Computed values

crystal, symmetry, system, functional, result
Na3I2Br(11-20) slab, P-6m2, 4.3 Å film, PBE+D3(BJ), conduction band minimum below the vacuum level 1.82 eV
ordered Ba0.5Sr0.5(010) slab, Cmmm, 13.4 Å film, revPBE+D3(BJ), electron work function 2.47 eV